Computed values

According to r2SCAN+rVV10, AlCl3 on beta-Si3N4 (10-10) having 4.5 NH2/nm² plus 4.5 NH/nm² (molecular adsorption, coverage 0.76 nm⁻²) has a shortest Al-N bond length between adsorbate and surface of 2.02 Å, a closest H···Cl hydrogen-bonding contact, surface N-H as donor of 2.40 Å and a largest change in d(Al–Cl) from the free to the adsorbed molecule of 0.198 Å.